First-principles data

Within ωB97M-V//ωB97X-D3(BJ), the gas-phase dissociative electron attachment e⁻ + Hf(NMe2)2(OH)2 → Hf(NMe2)(OH)2⁻ + NMe2 (remark: not checked against measurements) is found to have a thermodynamic threshold energy at 0 K of 3.64 eV.

the gas-phase ion-pair formation e⁻ + Al(NMe3) → Al⁻ + NMe3⁺ + e⁻ was studied in CCSD(T)//ωB97X-D3(BJ) (remark: not checked against measurements), where its thermodynamic threshold energy at 0 K equals 8.04 eV.

the gas-phase dissociative electron attachment e⁻ + TaH2Cl2 → TaH2Cl + Cl⁻ was studied in ωB97M-V//ωB97X-D3(BJ) (remark: not checked against measurements), where its thermodynamic threshold energy at 0 K equals 1.45 eV.

the gas-phase dissociative ionization e⁻ + Ir(C5Me5)(C2H4)2 → Ir(C2H4)2⁺ + C5Me5 + 2 e⁻ was studied in PBE0-D3(BJ)//ωB97X-D3(BJ) (remark: not checked against measurements; a ground state's spin is unsure), where its thermodynamic threshold energy at 0 K equals 11.26 eV.

Within B2GP-PLYP-D3(BJ)//ωB97X-D3(BJ), the gas-phase dissociative ionization e⁻ + IrO2(OH)2 → IrO(OH)2 + O⁺ + 2 e⁻ (remark: not checked against measurements) is found to have a thermodynamic threshold energy at 0 K of 16.91 eV.

the gas-phase dissociative electron attachment e⁻ + GaH3(OMe2) → GaH2(OMe2)⁻ (as loosely held pieces) + H was studied in PBE0-D3(BJ)//ωB97X-D3(BJ) (remark: not checked against measurements), where its thermodynamic threshold energy at 0 K equals 2.52 eV.

Within r²SCAN-D4//ωB97X-D3(BJ), the gas-phase electron-impact dissociative ionization Y(SH) + e⁻ → Y⁺ + SH + 2e⁻ (remark: not checked against measurements; a ground state's spin is unsure) is found to have a thermodynamic threshold energy at 0 K of 9.78 eV.

the gas-phase dissociative ionization e⁻ + AsH(NMe2) → AsH⁺ + NMe2 + 2 e⁻ was studied in r²SCAN-D4//ωB97X-D3(BJ) (remark: not checked against measurements), where its thermodynamic threshold energy at 0 K equals 12.02 eV.

Within PBE0-D3(BJ)//ωB97X-D3(BJ), the gas-phase dissociative electron attachment e⁻ + GeH2FCl → GeH2Cl⁻ + F (remark: not checked against measurements) is found to have a thermodynamic threshold energy at 0 K of 2.97 eV.

the gas-phase dissociative electron attachment e⁻ + tmeda → (CH3)2NCH2CH2⁻ + NMe2 (parent molecule: tetramethylethylenediamine) was studied in CCSD(T)//ωB97X-D3(BJ) (remark: not checked against measurements), where its thermodynamic threshold energy at 0 K equals 3.06 eV.

Within B2GP-PLYP-D3(BJ)//ωB97X-D3(BJ), the gas-phase dissociative electron attachment e⁻ + MoCp(CO)2 → Mo(CO)2 + Cp⁻ (remark: not checked against measurements; a ground state's spin is unsure) is found to have a thermodynamic threshold energy at 0 K of 2.78 eV.

ion-pair production in the gas phase (e + AlF(NH2) → Al(NH2)⁺ + F⁻ + e) was studied in ωB97M-V//ωB97X-D3(BJ) (remark: not checked against measurements), where its thermodynamic threshold energy at 0 K equals 9.88 eV.

Within B2GP-PLYP-D3(BJ)//ωB97X-D3(BJ), e + ZnClBr → Br + ZnCl+ + 2e (dissociative ionization, gas phase) (remark: not checked against measurements) is found to have a thermodynamic threshold energy at 0 K of 12.72 eV.

Within ωB97M-V//ωB97X-D3(BJ), the gas-phase dissociative ionization e⁻ + Fe(C2H4)(CO)4 → Fe(CO)4⁺ + C2H4 + 2 e⁻ (remark: not checked against measurements; far from the other functionals; the double hybrid and the other functionals disagree; a ground state's spin is unsure) is found to have a thermodynamic threshold energy at 0 K of 8.07 eV.

the gas-phase dissociative ionization e⁻ + TiCp(NMe2)3 → TiCp(NMe2)2 + NMe2⁺ + 2 e⁻ was studied in ωB97M-V//ωB97X-D3(BJ) (remark: not checked against measurements; a ground state's spin is unsure; the ion is taken intact, though it has a lower isomer), where its thermodynamic threshold energy at 0 K equals 11.42 eV.

ion-pair production in the gas phase (e + GeCl2(NH2)2 → GeCl(NH2)2⁺ + Cl⁻ + e) was studied in ωB97M-V//ωB97X-D3(BJ) (remark: not checked against measurements), where its thermodynamic threshold energy at 0 K equals 7.34 eV.

the gas-phase ion-pair formation e⁻ + Cu(acac)(CNMe) → Cu(CNMe)⁺ + acac⁻ + e⁻ (CNMe: methyl isocyanide, acac: acetylacetonato) was studied in r²SCAN-D4//ωB97X-D3(BJ) (remark: not checked against measurements), where its thermodynamic threshold energy at 0 K equals 7.65 eV.

ion-pair production in the gas phase (e + SiHClBrI → SiHBrI⁺ + Cl⁻ + e) was studied in r²SCAN-D4//ωB97X-D3(BJ) (remark: not checked against measurements), where its thermodynamic threshold energy at 0 K equals 8.45 eV.

Within B2GP-PLYP-D3(BJ)//ωB97X-D3(BJ), the gas-phase dissociative ionization e⁻ + Rh(thd)(CO)2 → Rh(thd)(CO) + CO⁺ + 2 e⁻ (thd: 2,2,6,6-tetramethyl-3,5-heptanedionato) (remark: not checked against measurements) is found to have a thermodynamic threshold energy at 0 K of 16.47 eV.

the gas-phase dissociative electron attachment e⁻ + Sc(vinyl)Cl2 → ScCl2⁻ + C2H3 was studied in r²SCAN-D4//ωB97X-D3(BJ) (remark: not checked against measurements), where its thermodynamic threshold energy at 0 K equals 2.02 eV.

the gas-phase dissociative electron attachment e⁻ + TiF2(NMe2)2 → TiF(NMe2)2 + F⁻ was studied in PBE0-D3(BJ)//ωB97X-D3(BJ) (remark: not checked against measurements), where its thermodynamic threshold energy at 0 K equals 2.73 eV.

the gas-phase ion-pair formation e⁻ + SnHMe2 → SnMe2⁺ + H⁻ + e⁻ was studied in B2GP-PLYP-D3(BJ)//ωB97X-D3(BJ) (remark: not checked against measurements), where its thermodynamic threshold energy at 0 K equals 8.99 eV.

Within B2GP-PLYP-D3(BJ)//ωB97X-D3(BJ), the gas-phase dissociative electron attachment e⁻ + CrO2Cl(NH2) → CrOCl(NH2)⁻ + O (remark: not checked against measurements; the double hybrid and the other functionals disagree) is found to have a thermodynamic threshold energy at 0 K of 4.32 eV.

e + SiOCl → Cl + SiO+ + 2e (dissociative ionization, gas phase) was studied in r²SCAN-D4//ωB97X-D3(BJ) (remark: not checked against measurements), where its thermodynamic threshold energy at 0 K equals 13.56 eV.

the gas-phase dissociative ionization e⁻ + Hf(NH2)2(NMe2)2 → Hf(NH2)(NMe2)2⁺ + NH2 + 2 e⁻ was studied in r²SCAN-D4//ωB97X-D3(BJ) (remark: not checked against measurements), where its thermodynamic threshold energy at 0 K equals 9.83 eV.

Within CCSD(T)//ωB97X-D3(BJ), gas-phase H⁺ formation via e⁻ + HCl → Cl + H⁺ + 2e⁻ (remark: not checked against measurements) is found to have a thermodynamic threshold energy at 0 K of 17.97 eV.

the gas-phase ion-pair formation e⁻ + WO2H(OiPr) → WO2H⁻ + OiPr⁺ (rearranged) + e⁻ was studied in r²SCAN-D4//ωB97X-D3(BJ) (remark: not checked against measurements; a ground state's spin is unsure), where its thermodynamic threshold energy at 0 K equals 8.69 eV.

Within ωB97M-V//ωB97X-D3(BJ), the gas-phase ion-pair formation e⁻ + SiMe3Br → SiMe3⁺ + Br⁻ + e⁻ (remark: not checked against measurements) is found to have a thermodynamic threshold energy at 0 K of 7.17 eV.

Within ωB97M-V//ωB97X-D3(BJ), the gas-phase dissociative ionization e⁻ + ZrF4(py) → ZrF4⁺ + pyridine + 2 e⁻ (py: pyridine) (remark: not checked against measurements) is found to have a thermodynamic threshold energy at 0 K of 14.87 eV.

e + GeF2(NH2)2 → F + GeF(NH2)2+ + 2e (dissociative ionization, gas phase) was studied in PBE0-D3(BJ)//ωB97X-D3(BJ) (remark: not checked against measurements), where its thermodynamic threshold energy at 0 K equals 12.51 eV.

Within B2GP-PLYP-D3(BJ)//ωB97X-D3(BJ), the gas-phase dissociative ionization e⁻ + n-C4H10 → nBu + H⁺ + 2 e⁻ (parent molecule: butane) (remark: this method's mean absolute error is over its lab check's limit) is found to have a thermodynamic threshold energy at 0 K of 17.78 eV.

e + PtF4 → F + PtF3+ + 2e (dissociative ionization, gas phase) was studied in PBE0-D3(BJ)//ωB97X-D3(BJ) (remark: not checked against measurements; a ground state's spin is unsure), where its thermodynamic threshold energy at 0 K equals 14.57 eV.